Simulation summary

According to r2SCAN+rVV10, C26H20B2Cl2N4O4 (P-1, #2) has an O 2p PDOS per atom integrated over occupied states of 4.9, an occupied O 2p band centre relative to the VBM of -3.65 eV, a N 2p PDOS per atom integrated over occupied states of 3.5, an occupied N 2p band centre relative to the VBM of -4.35 eV, a Cl 3p PDOS per atom integrated over occupied states of 5.1 and an occupied Cl 3p band centre relative to the VBM of -2.99 eV. According to r²SCAN, GaRh6Ni5 (Immm, #71) has a Ga 4p PDOS per atom integrated over occupied states of 2.3 and a DOS-weighted average of E − E_F over occupied Ga 4p states of -4.07 eV. According to r²SCAN, CuCoZr2 (Fm-3m, #225) has a Zr 4d PDOS per atom integrated over occupied states of 3.2, a DOS-weighted average of E − E_F over occupied Zr 4d states of -2.21 eV, a Co 3d PDOS per atom integrated over occupied states of 7.7, a DOS-weighted average of E − E_F over occupied Co 3d states of -2.48 eV, a Cu 3d PDOS per atom integrated over occupied states of 9.6 and a DOS-weighted average of E − E_F over occupied Cu 3d states of -3.49 eV. According to r2SCAN+rVV10, C11H11CdN3O8 (P-1, #2) has a Cd 4d PDOS per atom integrated over occupied states of 10, an occupied Cd 4d band centre relative to the VBM of -6.37 eV, a C 2p PDOS per atom integrated over occupied states of 2.6, an occupied C 2p band centre relative to the VBM of -5.16 eV, an O 2p PDOS per atom integrated over occupied states of 4.7 and an occupied O 2p band centre relative to the VBM of -3.62 eV. According to r²SCAN, NiYAs (P-6m2, #187) has an As 4p PDOS per atom integrated over occupied states of 4.0 and a DOS-weighted average of E − E_F over occupied As 4p states of -3.75 eV. At the r²SCAN level, InAu2Ti2 (P4/mbm, #127) shows a Ti 3d PDOS per atom integrated over occupied states of 2.9, a DOS-weighted average of E − E_F over occupied Ti 3d states of -2.02 eV, an Au 5d PDOS per atom integrated over occupied states of 9.5, a DOS-weighted average of E − E_F over occupied Au 5d states of -5.72 eV, an In 5s PDOS per atom integrated over occupied states of 1.2 and a DOS-weighted average of E − E_F over occupied In 5s states of -6.30 eV. At the r²SCAN level, La6Sb4O12Se3 (Fd-3m) shows a Sb 5p PDOS per atom integrated over occupied states of 1.6, an occupied Sb 5p band centre relative to the VBM of -4.92 eV, an O 2p PDOS per atom integrated over occupied states of 4.8, an occupied O 2p band centre relative to the VBM of -4.42 eV, a Se 4p PDOS per atom integrated over occupied states of 4.8 and an occupied Se 4p band centre relative to the VBM of -2.17 eV. At the r2SCAN+rVV10 level, PaAcSr2P4 (P2/m, #10) shows an Ac 6d PDOS per atom integrated over occupied states of 2.0, an Ac 5f PDOS per atom integrated over occupied states of 0.4, an occupied Ac 5f band centre relative to the VBM of -2.48 eV, a Pa 6d PDOS per atom integrated over occupied states of 2.9, a Pa 5f PDOS per atom integrated over occupied states of 1.6 and an occupied Pa 5f band centre relative to the VBM of -1.03 eV. At the r2SCAN+rVV10 level, Ba4AgGa5Se12 (P-4) shows a Ga 4p PDOS per atom integrated over occupied states of 1.8, a Se 4p PDOS per atom integrated over occupied states of 4.8 and an occupied Se 4p band centre relative to the VBM of -2.06 eV. According to r²SCAN, Ni2TbB2C (I4/mmm, #139) has a Tb 5d PDOS per atom integrated over occupied states of 2.0, a DOS-weighted average of E − E_F over occupied Tb 5d states of -4.01 eV, a Ni 3d PDOS per atom integrated over occupied states of 8.8, a DOS-weighted average of E − E_F over occupied Ni 3d states of -2.58 eV, a B 2p PDOS per atom integrated over occupied states of 2.6 and a DOS-weighted average of E − E_F over occupied B 2p states of -4.91 eV. At the r2SCAN+U level, TiLa2BaO5 (Immm, #71) shows a Ti 3d PDOS per atom integrated over occupied states of 2.1, a DOS-weighted average of E − E_F over occupied Ti 3d states of -4.19 eV, an O 2p PDOS per atom integrated over occupied states of 4.9 and a DOS-weighted average of E − E_F over occupied O 2p states of -5.16 eV. According to r²SCAN, potassium strontium orthovanadate (P2_12_12_1, #19) has a K 3p PDOS per atom integrated over occupied states of 6.0, an occupied K 3p band centre relative to the VBM of -11.41 eV, a V 3d PDOS per atom integrated over occupied states of 3.0, an occupied V 3d band centre relative to the VBM of -2.71 eV, an O 2p PDOS per atom integrated over occupied states of 5.0 and an occupied O 2p band centre relative to the VBM of -1.62 eV.